(NH₂ + H)/AlN(101̄0) (1 NH₂ per top Al site, 1 H per top N site), etch step *Al + *NH2 + HF(g) → *Al-F + NH3(g) (HF turning NH2 into NH3), 0.93 nm² cell
functional: r2SCAN+rVV10
interatomic distance between the newly bonded Al and F atoms in the product: 1.69 Å